Calculated properties

With ωB97X-D3(BJ), we obtain for gaseous CH3OO⁻ (singlet, anion of: methylperoxyl radical) a ZPE correction of 1.136 eV, a lowest harmonic vibrational frequency of 274 cm⁻¹ and a highest normal-mode frequency (harmonic) of 2985 cm⁻¹.